DFT results

ordered CsBr₀.₅Cl₂.₅ [#11] by HSE06, on the structure from r²SCAN+rVV10, of the electrons alone, at long wavelengths → HSE06-calculated refractive-index anisotropy Δn 0.338, refractive index n (HSE06) 1.736